First-principles data

According to PBE+D3(BJ), a sheet of ordered AlTe₀.₅Se₀.₅ (parallel bilayer, Se-on-Al stacking) has a binding energy per unit area between the two layers of 0.278 J m⁻². At the HSE06@PBE level, a sheet of Sb2SeTe2 (two layers, turned 180°, Te over Sb) (remark: doubtful) shows an electron affinity of 4.69 eV. At the PET-OMAD-S (machine-learned potential) level, Pd2SnPtTe4 in P-1 (2 + 2 superlattice) shows a mean atomic volume of 23.9 A^3/atom. At the PBE+D3 level, a sheet of SnTe₂ (bilayer, 180° twist, Te on top of Sn) (remark: doubtful) shows a work function of 4.69 eV. At the vdW-DF-cx level, ScGaN2 in P4/mmm shows a mean atomic volume of 10.7 A^3/atom. At the r2SCAN+D3(BJ) level, B2 KCl shows a longitudinal wave velocity of the polycrystalline aggregate of 4.328 km/s, a transverse elastic wave velocity in the polycrystal of 2.485 km/s and a θD^el of 277.4 K. In experiments on KCl (Fm-3m), the longitudinal speed of sound is 3.88 km/s (298 K) and the transverse speed of sound is 2.19 km/s (300 K, isotropic average from single-crystal constants). In experiments on KCl (phase not stated), the Debye temperature is 235 K (calorimetric, from heat capacity at 2.5 K, low-temperature heat capacity). According to revPBE, PdPtGeSi in Pm (1 + 1 superlattice) (remark: doubtful: it includes the strain energy of another functional's geometry) has an enthalpy of formation of -0.50 eV atom⁻¹. According to PBE, hexagonal MoHfN₂ in #187 has an enthalpy of formation of -0.84 eV atom⁻¹. At the LDA level, tetragonal ordered Cd₀.₅Zn₀.₅O in #115 shows an enthalpy of formation of -1.44 eV atom⁻¹. According to MACE-MPA-0 (machine-learned potential), trigonal TiHfCN in #156 (1:1 superlattice) has a θD^el of 555.1 K. At the HSE06 level, a sheet of WS2 shows a calculated direct band gap of 2.434 eV. At the PBE level, trigonal AlIn₂BN₄ in #156 (2:2 superlattice) shows an enthalpy of formation of -0.10 eV atom⁻¹. According to PBEsol, Ga2Al2As3Sb in C2 has a hole effective mass mh* harmonically averaged over directions of 0.132 m_0. At the MACE-MPA-0 (machine-learned potential) level, monoclinic NiPd₂TiSi₄ in #6 shows a mean atomic volume of 14.3 A^3/atom. According to optB88-vdW, a sheet of InS (two layers, turned 180°, S over S) has an electron affinity of 5.07 eV. According to LDA, a sheet of MoTe₂ (bilayer, 180° twist, Te on top of Mo) has an IP of 5.01 eV.